Calculated properties

r2SCAN+rVV10 run on bare AlN (10-10) substrate, surface Al atom (bonded to 3 N, and to C of the adsorbate; 0.1 Å above the adsorbate-free surface's top heavy atom) beside intact adsorbed GaMe3, 1.08 nm⁻² coverage (remark: partly dissociated, with a bond stretched by over 18%; at best metastable, as a reacted form is lower) finished: distance from Al to its nearest bonded N neighbour = 1.82 Å, maximum Al–N bond length = 1.93 Å, bond length between surface Al and adsorbate C = 2.06 Å